crystal, symmetry, case, method, remark, surface energy per unit area [J/m²]
Fe4ZnGa, C2/m, "(110) surface, 7.0 Å film", DFT (PBEsol), -, 1.58
Cu₃NiPt, #44, "(010) surface plane, 5.3 Å thick film", HSE06 hybrid DFT, doubtful: it includes the strain energy of another functional's geometry, 1.25
TiNi5, Cmmm, "(010) surface, 5.3 Å film", SevenNet-l3i5 (machine-learned potential), -, 1.83
Cd5Se3Te2, I-4m2, "(100) surface, 6.6 Å film", r2SCAN meta-GGA, -, 0.34
RuCrMo₂N₄, #164, "(10-10) surface plane, 12.2 Å thick film", MACE-MPA-0 (machine-learned potential), -, 1.61
AlAuTa₂, #123, "(110) surface plane, 8.1 Å thick film", MACE-MPA-0 (machine-learned potential), -, 1.95
Fe₇V₆, #166, "(10-11) surface plane, 11.8 Å thick film", DFT (PBEsol), doubtful, 3.24
Ga2AlSb3, P63mc, "(10-10) surface, 11.2 Å film", HSE06 hybrid DFT, -, 0.49
Fe₂VSc, #123, "(110) surface plane, 4.1 Å thick film", WC, doubtful: it includes the strain energy of another functional's geometry, 2.22
Hf5In3, P4/mmm, "(110) surface, 6.5 Å film", DFT (PBEsol), -, 1.70
PtY₃, #62, "(100) surface plane, 7.0 Å thick film", r2SCAN meta-GGA, -, 1.08
MgCd2SSe2, Cmc21, "(010) surface, 7.3 Å film", MACE-MPA-0 (machine-learned potential), -, 0.31